Crystal, Symmetry, Case, Functional, Work function [eV]
ZrNi3Ge2, P63/mmc, "(10-10) surface, 6.8 Å film", DFT (PBEsol), 4.67
CaMgAg5, I-4m2, "(100) surface, 7.1 Å film", MGGAC, 4.01
(100) tetragonal PdLaGeN surface, P4/nmm, 7.9 Å slab, HISS, 2.68
BaPdGeSi2, I4mm, "(100) surface, 4.4 Å film", DFT (r2SCAN), 3.52